At the HSE06 (partly with r2SCAN force constants) + T-matrix and Boltzmann transport level, Nb on Si's site in 4H-SiC [P63mc] (4H polytype, quasi-cubic (k) Si site, charge +1, no free-carrier scattering, 1e20 defects/cm³) (remark: the same calculation in r2SCAN missed its lab check on dopants that give free carriers; the defect's scattering is probably a little low; from a small supercell, whose images affect the defect strongly) shows a κL (⊥ c, 300 K) of 188 W/(m K) and a lattice contribution to the thermal conductivity in the c direction at 300 K of 160 W/(m K).